Computed values

[r2SCAN meta-GGA] Mg3La4Ag (P4/mmm), neutral La vacancy (8-fold site), 32-atom cell, from the pure elements (remark: doubtful): formation energy = 1.73 eV
[OFR2] Mn₂Fe₃Pt₂Ni₃ (P4mm) (remark: not the ground state): near-Fermi-level density of states (DOS, window half-width ≈ 0.4 eV) = 0.881 states/eV per atom, near-EF spin polarization = -52.74 %, max. atomic spin moment ms = 3.785 μ_B
[PET-MAD-S 1.6 (machine-learned potential)] Ga₂SeSTe (Cc): Voigt–Reuss–Hill shear modulus = 20.55 GPa, aggregate Young's modulus Y (VRH) = 50.05 GPa, ω_max(Γ) of the simulation cell = 348.9 cm⁻¹, energy relative to the composition-weighted average of Ga₂Se₂Te and Ga₂S₂Te in their I41md forms = 0.842 meV atom⁻¹, Poisson's ratio (Voigt–Reuss–Hill average) = 0.218, speed of sound (longitudinal, polycrystalline) = 3.527 km/s
[PET-OMat-S (machine-learned potential)] HfZr₄Ag (P4/mmm), (110) facet, 4.4 Å thick film: surface energy γ = 1.29 J/m²